Simulation summary

At the r²SCAN level, the Ca_Si defect in WSi2 (No. 139) shows a Bader charge of Ca of 1.09 e, a magnetic moment of Ca of 0 μB, a relaxation volume of 13.4 Å³, a shortest Ca-Si distance of 2.68 Å and a shortest Ca-W distance of 2.71 Å.

At the r²SCAN level, cleavage through a sheet of Ca on Ir sites in the (111) plane of Ir (Fm-3m) (3.91 Ca per nm² or 1 per 4 primitive cells of the plane, neutral cell, cut between atomic planes 2.22 Å apart, with Ca on the relaxed surface after cleaving) shows a Bader charge of Ca of 1.39 e, a shortest Ca-Ir distance of 2.955 Å and a height of Ca above the outermost host atom of 1.16 Å.

According to r²SCAN, vacancy-mediated migration of calcium in Ag (No. 225) (substitutional on the Ag site, paired with V_Ag) has a Bader charge of Ca (at the transition state) of 1.37 e, a magnetic moment of Ca (at the transition state) of 0 μB, a relaxation volume (at the transition state) of 7.8 Å³ and a shortest Ca-Ag distance (at the transition state) of 2.90 Å.